{"formula": "gaseous BCl(PH3)", "case": "name: chloro(phosphine)boron", "xc": "G0W0@ωB97X-D3(BJ)//ωB97X-D3(BJ)", "remark": "a ground state's spin is unsure", "negative of the energy of occupied level 1 relative to vacuum, counted from the highest, degenerate levels grouped [eV]": 9.3, "negative of the energy of occupied level 2 relative to vacuum, counted from the highest, degenerate levels grouped [eV]": 10.8, "negative of the energy of occupied level 3 relative to vacuum, counted from the highest, degenerate levels grouped [eV]": 13.6, "negative of the energy of occupied level 4 relative to vacuum, counted from the highest, degenerate levels grouped [eV]": 13.8, "negative of the energy of occupied level 5 relative to vacuum, counted from the highest, degenerate levels grouped [eV]": 17.1}